First-principles data

rev-vdW-DF2//r2SCAN+rVV10 predicts that the etch step *MoF2 + *F → MoF3(g) (the Mo is an adatom, and takes F from the terrace) on Mo(110) with a terrace F coverage of 0.9 nm⁻² (periodic surface cell, 1.12 nm² in area) (remark: not checked against measurements) has a reaction energy, final state the adsorbed product in its most stable form found of 0.44 eV.